formula; space group; method; enthalpy of mixing ΔH_mix from the P4/nmm end members LiBaBi and LiBaSb [meV atom⁻¹]
tetragonal Li4Ba4Bi3Sb; I4mm; PBEsol; 0.970